Computed values

| Formula | Space group | Case | Functional | Remark | Result |
|---|---|---|---|---|---|
| α-Al2O3 | R-3c | Bi on Al's site, net spin 0 μB at charge +2 and 1 μB at charge +1 | HSE | such barriers missed their lab check, and real ones can be far lower | classical capture barrier from the configuration-coordinate curves (hole capture at charge +1) 0.31 eV; Marcus capture barrier (hole capture at charge +1) 0.20 eV |
| HfZrO4 | #7 | (Mg_Hf–Si_Hf) defect complex, polar orthorhombic phase, Hf and Zr in alternate (001) planes, charge -1, spin 1/2, about C1 symmetry, nucleus: Hf with 7 O at 2.08 to 2.22 Å, 3.51 Å from the atom with the most spin | PBEsol on HSE06 geometries | this charge is never the stable one; the isotropic part lacks core polarization | isotropic ¹⁷⁷Hf hyperfine coupling a -8.10 MHz; axial ¹⁷⁷Hf hyperfine coupling b (A∥ = a + 2b) 0.17 MHz |
| fluorinated wurtzite ZnO(10-10) with 11.9 F per nm² | - | B atom (in B2H6; bonded to 4 H) of reacted B2H6 (rearranged), adsorption density 0.75 nm⁻² | r2SCAN+rVV10 | the surface is metastable, as it has a lower form; other products may be lower | shortest bond length B-H 1.19 Å; longest bond length B-H 1.30 Å; height above the adsorbate-free surface's top heavy atom 0.4 Å |
| MgO | Fm-3m | Sc on Mg's site next to a vacancy of Mg, charge 0, spin 1/2, about Cs symmetry, nucleus: Sc with 6 O at 2.03 to 2.18 Å, part of the defect, 4.59 Å from the atom with the most spin | r2SCAN on HSE06 geometries | transition-metal guests' couplings missed their lab check; HSE06, which gave the structure, may spread the hole too far | isotropic ⁴⁵Sc hyperfine coupling a -0.25 MHz; axial ⁴⁵Sc hyperfine coupling b (A∥ = a + 2b) 0.22 MHz |
| reaction Sc(N(CH3)2)3(g) + SiHCl3(g) → ScSi(s) + 14/5 CH3NCH2(g) + 1/5 HCN(g) + 1/2 H2(g) + 1/5 CH4(g) + 3 HCl(g) | - | - | optB88-vdW//rev-vdW-DF2 | this method missed its lab check, putting depositions too far uphill | electronic reaction energy 5.29 eV; reaction free energy with each gas at 1 bar (200 °C) 1.69 eV; reaction free energy with each gas at 1 bar (300 °C) 1.05 eV; reaction free energy with each gas at 1 bar (400 °C) 0.40 eV |
| one Fe atom on a free-standing 1H-MoSe2 sheet missing one complete MoSe_6 trigonal prism | - | - | HSE06+rVV10 on r2SCAN+rVV10 geometries | not checked against measurements; the empty opening is metastable; assumes that the spin changes freely; leaving the opening costs more; a lower state that displaces an atom of the sheet isn't counted | barrier to pass through the sheet from its deepest site 0.32 eV |
| adsorbed layer of N atoms on Si/Ti-terminated Ti5Si3(0001) | - | simulation cell of 1.44 nm² in the surface plane | rev-vdW-DF2 | the surface itself rearranges; the program warned about an electronic state | work function (6.3 per nm²) 5.12 eV; mean Bader charge per adsorbate (6.3 per nm²) -1.69 e; work function (9.0 per nm²) 5.35 eV; mean Bader charge per adsorbate (9.0 per nm²) -1.75 e; work function (12.5 per nm²) 5.16 eV; mean Bader charge per adsorbate (12.5 per nm²) -1.81 e |
| alpha-quartz SiO2 | - | (Al_Si–Al_Si) defect complex, global-minimum configuration found for each charge state | DD-r2SCAN | the supercell may bias an open shell's anisotropy; not checked against measurements | slope of the formation energy with tensile biaxial strain in the (001) plane (charge +1, Fermi level at the valence band top) -114 meV/%; slope of the formation energy with tensile strain under uniaxial stress along [100] (charge +1, Fermi level at the valence band top, minimum over orientations) -73 meV/%; slope of the formation energy with tensile strain under uniaxial stress along [100] (charge +1, Fermi level at the valence band top, maximum over orientations) -1 meV/% |